Calculated properties

| Crystal | System | Functional | Remark | Result |
|---|---|---|---|---|
| low-density amorphous structure of InGaZnO4 at 5.24 grams per cubic centimetre | O atom (neighbours Zn at 1.92 Å (which has 4 O), In at 2.07 Å (5 O), In at 2.13 Å (4 O); 2.62 Å from the defect) at an O vacancy holding two H (charge +1; as one H on metal and a hydroxyl; the missing O was bonded to 1 In, 1 Ga and 1 Zn; nearest metals Ga at 1.7 Å, Zn at 2.0 Å, Zn at 2.9 Å, In at 3.0 Å and In at 3.6 Å) | HSE06 on r2SCAN geometries | a learned potential made the glass | s-orbital spin population in the atom's PAW sphere 0.013 electrons; p-projected spin density integrated over the atomic PAW sphere 0.061 electrons |
| single Ca atom on free-standing monolayer 1H-MoS2 with one S of the top layer substituted by O | - | RPBE on r2SCAN+rVV10 geometries | not checked against measurements; assumes that the spin changes freely | crossing barrier from the upper face to the lower face, with the landed adatom as initial state 6.35 eV; out-of-plane diffusion barrier across the sheet from the bottom side, from the landing site 5.64 eV |
| bare Mo(110) | MoCl5 adsorbed on a full inhibitor layer of ethanol (bound by EtOH → C2H5O* + ½ H2; 5.9 per nm²), less one molecule per cell,, 1.54 nm² cell, gas at 10 Pa | transition-state theory on r2SCAN+rVV10 | not checked against measurements; the inhibitors move aside, over an unknown barrier; the reference layer relaxed to a lower form; with estimated vibrations | log10 of the fractional coverage of physisorbed or chemisorbed intact molecules in equilibrium with the gas at 400 °C, not counting reactions 0.0 |
| fourth transition state in the aqueous cleavage of the Si-O bond of Si(NH2)2(OH)-OSiH3 (a cluster model of silicon oxynitride) by water | 3 further explicit waters, in pure water, associative path; at this point: Si-O breaks | B3LYP-D4/C-PCM | - | Si(central)–O(leaving) bond length 2.655 Å; abs(ν_imag) 107 cm-1 |